Computed values

rhombohedral bismuth triselenide [R$\bar{3}$m, #166], Se-site P (3-fold site), 8.33% P substitution
functional: PBE+D3(BJ)
cell parameter a: 4.110 Å
c: 28.23 Å
⟨d⟩ from the doped site to its 3 NNs: 2.740 Å
volume change per atom: -2.346 %

C4 Hf2 W1 Zr1 [C2/m, #12]
functional: DFT-PBEsol
cell parameter a: 10.68 Å
b-axis lattice constant: 3.211 Å
c: 5.560 Å
ρ$_{calc}$: 12.04 g cm⁻³
mean distance to the closest neighbouring atom: 2.237 Å
conventional unit-cell parameter β: 100.1 deg

CaGa2, (10-10) film, about 8 Å thick
functional: DFT-PBEsol
cell parameter a: 4.430 Å
b-axis lattice constant: 7.206 Å
mean distance to the closest neighbouring atom: 2.812 Å
vertical height h between the lowest and highest atoms: 6.633 Å

Bi2TeSe [P3m1], Cl substituting for Se (site 1 of 3), 1 in 9
functional: PBE+D3(BJ)
cell parameter a: 4.357 Å
c: 22.93 Å
⟨d⟩ from the doped site to its 3 NNs: 3.002 Å
volume change per atom: 0.820 %

Al5PAs4 [R3m]
functional: DFT-PBEsol
cell parameter a: 3.990 Å
c: 48.87 Å

Ga1 O3 Y1 [R32, #155]
functional: DFT-PBEsol
cell parameter a: 5.395 Å
c: 14.25 Å
ρ$_{calc}$: 5.731 g cm⁻³
mean distance to the closest neighbouring atom: 2.062 Å
mean interatomic distance between yttrium and its 6 nearest neighbouring atoms: 2.257 Å

cerium(IV) oxide (CeO$_{2}$) [I4$_{1}$/amd, #141]
functional: DFT-PBE
cell parameter a: 4.318 Å
c: 11.78 Å
ρ$_{calc}$: 5.206 g cm⁻³
mean distance to the closest neighbouring atom: 2.250 Å
shortest interatomic distance: 2.250 Å
experiment: CeO2 (Fm-3m): density = 7.216 g/cm³ (X-ray diffraction)

platinum(IV) sulfide (PtS$_{2}$), 2D slab
functional: DFT-PBE
cell parameter a: 3.571 Å
mean distance to the closest neighbouring atom: 2.400 Å
vertical height h between the lowest and highest atoms: 2.456 Å
mean interatomic distance between sulfur and its 3 nearest neighbouring atoms: 2.400 Å

MnP-type palladium monosilicide, Si-site Ga, 12.5% Ga substitution
functional: DFT-PBE
cell parameter a: 5.684 Å
b-axis lattice constant: 3.404 Å
c: 6.265 Å
⟨d⟩ from the doped site to its 8 NNs: 2.650 Å
volume change per atom: 0.714 %

rock salt lead(II) selenide
functional: rev-vdW-DF2
cell parameter a: 6.169 Å
experiment: a = 6.124 Å (halite, 298 K)

Hf1 O8 Si2 Zr1 [I$\bar{4}$m2, #119], Si-site Ga (site 1 of 2), substitution level 1/6
functional: DFT-PBE
cell parameter a: 6.661 Å
c: 6.117 Å
⟨d⟩ from the doped site to its 4 NNs: 1.813 Å
volume change per atom: 2.025 %

zirconium monocarbide (ZrC) [R3m, #160]
functional: DFT-PBE
cell parameter a: 3.305 Å
c: 17.06 Å
ρ$_{calc}$: 6.375 g cm⁻³
mean distance to the closest neighbouring atom: 2.354 Å
shortest interatomic distance: 2.322 Å
experiment: ZrC (cubic, Fm-3m): density = 6.73 g/cm³ (293 K)

Ag1 I4 Sb1 [P3m1, #156], Sb-site Bi, substitution level 1/4
functional: PBE+D3(BJ)
cell parameter a: 4.344 Å
c: 12.38 Å
⟨d⟩ from the doped site to its 6 NNs: 3.164 Å
volume change per atom: 0.653 %

Hf1 Si1 Ta1 [Pnma, #62]
functional: DFT-PBEsol
cell parameter a: 6.915 Å
b-axis lattice constant: 3.571 Å
c: 8.363 Å
ρ$_{calc}$: 12.46 g cm⁻³
mean distance to the closest neighbouring atom: 2.628 Å
shortest interatomic distance: 2.577 Å

Al5 Ga1 N6, thin (10$\bar{1}$0)-oriented layer, t$_{film}$ ≈ 9 Å, surface ∥ parent {11-20}_hex
functional: DFT-PBEsol
cell parameter a: 5.025 Å
b-axis lattice constant: 5.410 Å
mean distance to the closest neighbouring atom: 1.848 Å
vertical height h between the lowest and highest atoms: 7.917 Å

Mo2 Se3 Te1 [P$\bar{3}$m1, #164], Te-site Sb, substitution level 1/6
functional: PBE+D3(BJ)
cell parameter a: 3.323 Å
c: 25.90 Å
⟨d⟩ from the doped site to its 3 NNs: 2.781 Å
volume change per atom: -0.735 %